Calculated properties

PtCaO3 [Cmcm], at a temperature of 600 K by DFT-r2SCAN → median group velocity of heat-carrying phonons along the direction of lowest thermal conductivity 2.2 km s⁻¹, median τph (heat carriers, lowest-κ direction) 13 ps
IrTe6Cl3 [R-3c], at a temperature of 300 K by r²SCAN+rVV10 → median group velocity vg of the heat carriers in the direction of maximum thermal conductivity 1.7 km s⁻¹, median lifetime of heat-carrying phonons along the direction of highest thermal conductivity 6.9 ps
Ga5P3Te3 [Pmm2], at a temperature of 300 K by r²SCAN+rVV10 → median group velocity of heat-carrying phonons along the direction of lowest thermal conductivity 1.5 km s⁻¹, median τph (heat carriers, lowest-κ direction) 41 ps
YVSe4 [P-1], at 600 K by r²SCAN+rVV10 → median group velocity vg of the heat carriers in the direction of maximum thermal conductivity 1.3 km s⁻¹, median lifetime of heat-carrying phonons along the direction of highest thermal conductivity 9.5 ps
AuAgS4 [P2/c], at a temperature of 300 K by DFT-r2SCAN → median group velocity vg of the heat carriers in the direction of maximum thermal conductivity 1.5 km s⁻¹, median lifetime of heat-carrying phonons along the direction of highest thermal conductivity 18 ps
Mn4NiO8 [C2/m], at a temperature of 300 K by r²SCAN+U → median group velocity vg of the heat carriers in the direction of maximum thermal conductivity 4.1 km s⁻¹, median lifetime of heat-carrying phonons along the direction of highest thermal conductivity 8.4 ps
Na2TeO4 [Pbcn], at a temperature of 300 K by DFT-r2SCAN → median group velocity of heat-carrying phonons along the direction of lowest thermal conductivity 1.9 km s⁻¹, median τph (heat carriers, lowest-κ direction) 2.4 ps
InSe3 [P1], at a temperature of 300 K by r²SCAN+rVV10 → median group velocity of heat-carrying phonons along the direction of lowest thermal conductivity 0.89 km s⁻¹, median τph (heat carriers, lowest-κ direction) 9.0 ps
SnGaON [Pca2_1], at a temperature of 600 K by r²SCAN+rVV10 → median group velocity vg of the heat carriers in the direction of maximum thermal conductivity 2.5 km s⁻¹, median lifetime of heat-carrying phonons along the direction of highest thermal conductivity 37 ps
Y4N2S3 [C2/m], at a temperature of 600 K by DFT-r2SCAN → median group velocity vg of the heat carriers in the direction of maximum thermal conductivity 2.4 km s⁻¹, median lifetime of heat-carrying phonons along the direction of highest thermal conductivity 7.5 ps
Zr3N4 [Pnma], at 300 K by DFT-r2SCAN → median group velocity vg of the heat carriers in the direction of maximum thermal conductivity 2.4 km s⁻¹, median lifetime of heat-carrying phonons along the direction of highest thermal conductivity 3.2 ps
Ni3Cs2Se4 [Fmmm], at a temperature of 300 K by r²SCAN+rVV10 → median group velocity of heat-carrying phonons along the direction of lowest thermal conductivity 1.1 km s⁻¹, median τph (heat carriers, lowest-κ direction) 26 ps
RuO2F [Pnna], at a temperature of 300 K by DFT-r2SCAN → median group velocity vg of the heat carriers in the direction of maximum thermal conductivity 2.5 km s⁻¹, median lifetime of heat-carrying phonons along the direction of highest thermal conductivity 16 ps
BaMnO3 [P63cm], at 300 K by r²SCAN+U → median group velocity of heat-carrying phonons along the direction of lowest thermal conductivity 1.8 km s⁻¹, median τph (heat carriers, lowest-κ direction) 5.8 ps
TmCsSiS4 [P2_12_12_1], at a temperature of 300 K by r²SCAN+rVV10 → median group velocity vg of the heat carriers in the direction of maximum thermal conductivity 1.2 km s⁻¹, median lifetime of heat-carrying phonons along the direction of highest thermal conductivity 7.5 ps
PSe [C2/m], at a temperature of 600 K by r²SCAN+rVV10 → median group velocity of heat-carrying phonons along the direction of lowest thermal conductivity 0.88 km s⁻¹, median τph (heat carriers, lowest-κ direction) 7.2 ps